Computed values

- HfTi3O8 (P2/c), P2/c order with 25% unlike pairs: PBE (remark: doubtful: it includes the strain energy of another functional's geometry) E − E(C222 ordering) -0.913 meV atom⁻¹
- ZrGe3O8 (P2/c), P2/c order with 50% unlike pairs: PBE (remark: doubtful: it includes the strain energy of another functional's geometry) E − E(C222 ordering) 4.032 meV atom⁻¹
- orthorhombic Au3PdSr2Ge4 (I2_12_12_1): optB88-vdW (remark: doubtful: it includes the strain energy of another functional's geometry) E − E(C222 ordering) 1.469 meV atom⁻¹
- orthorhombic SnHf3O8 (I2_12_12_1): PBEsol E − E(C222 ordering) -1.181 meV atom⁻¹
- orthorhombic Al2GaP3 (C222_1): PET-OMAD-S (machine-learned potential) E − E(C222 ordering) 0.040 meV atom⁻¹
- orthorhombic PbSi2Ge3 (F222): PET-MAD-S 1.6 (machine-learned potential) E − E(C222 ordering) -0.861 meV atom⁻¹
- triclinic HfGeSi2O8 (P1): revPBE (remark: doubtful: it includes the strain energy of another functional's geometry) E − E(C222 ordering) -100.7 meV atom⁻¹
- tetragonal AlGa2P3 (I-4m2): PBEsol (remark: doubtful: it includes the strain energy of another functional's geometry) E − E(C222 ordering) -0.428 meV atom⁻¹